Mg₄Sc₃TiRh₄Pt₄ [P-42m] by DFT-r2SCAN (remark: doubtful: the cell and its end members may not have kept one structure) → formation energy referenced to the P-42m phases of MgScRhPt and MgTiRhPt -3.104 meV per atom
Mg₄ScTi₃Rh₄Pt₄ [P-42m] by DFT-HSE06 (remark: doubtful: the cell and its end members may not have kept one structure) → formation energy referenced to the P-42m phases of MgScRhPt and MgTiRhPt -3.237 meV per atom